Computed values

Q: What does GLLB-SC give for cubic perovskite CaTiO₃?
A: The calculated bandgap is 4.05 eV.
Measurements on CaTiO3 (Pnma) find a band gap of 3.4 eV.

Task: estimate the r2SCAN result for ZrSnSe₄ [#82] (ε_biax = +4.5% in the (110) plane, all other strains zero).
Answer: calculated minimum direct energy gap 1.150 eV

Q: What does HSE06 give for rutile (TiO₂)?
A: The calculated bandgap is 3.37 eV.
Measurements on it find a band gap of 3.0 eV (rutile, direct).

Q: What does PBEsol give for an atomically thin sheet of PbFI (biaxially strained in plane by -1.5%)?
A: The strain energy per atom is 3.108 meV per atom and the average in-plane stress (tensile positive) is -0.951 N/m.

Q: What does HSE06 give for an atomically thin sheet of InS (biaxially strained in plane by +1.6%)?
A: The calculated bandgap is 2.63 eV.

Task: estimate the r2SCAN result for SnAs2S2Te2 [I-4m2].
Answer: density of electronic states g(E) within roughly 0.2 eV on either side of the Fermi level 0.576 states/eV per atom

Q: What does HSE06@PBE give for BaPbZr₂O₆ [#25]?
A: The calculated minimum direct energy gap is 4.874 eV.

Task: estimate the GLLB-SC result for ordered Sn₀.₅Ge₀.₅O₂ [#31].
Answer: electron effective mass 0.23 m₀

Q: What does PBEsol give for ordered ZnS₀.₇₅Se₀.₂₅ [#156] (+1% biaxial strain parallel to (112̄0))?
A: The unit-cell parameter a is 3.857 Å, the c is 12.70 Å, the ρ is 4.475 g/cc, the average nearest-neighbor distance ⟨d_NN⟩ is 2.346 Å, the smallest first-neighbour distance of sulfur is 2.330 Å and the maximum first-shell bond length around sulfur is 2.351 Å.

Q: What does LDA give for IrAg [#65] (remark: doubtful: it includes the strain energy of another functional's geometry)?
A: The ΔH_f is 0.45 eV per atom.

Q: What does PBE+D3(BJ) give for PbZnAsI [Pmm2]?
A: The density of electronic states g(E) within roughly 0.2 eV on either side of the Fermi level is 0.345 states/eV per atom and the ⟨v_F⟩ is 3.859 10⁵ m/s.

Task: estimate the r2SCAN result for BeSeO₄ [#82] (in the BeSO₄ lattice).
Answer: bulk elastic modulus 49 GPa

Q: What does PET-OMat-S (machine-learned potential) give for Sc₂BiFeO₆ [#8] (-2% biaxial strain parallel to (001))?
A: The volume per atom is 17.5 A^3/atom.

Task: estimate the HSEsol result for ScAl₂N₃ [#186].
Answer: calculated bandgap 4.48 eV

Q: What does r2SCAN give for K3Au3Bi2 [P-6m2]?
A: The ΔH_f is -0.08 eV per atom.

Q: What does rSCAN give for TiV₃O₈ [#10] (+1% biaxial strain parallel to (001))?
A: The total magnetic moment per atom is 0.25 μ_B/atom.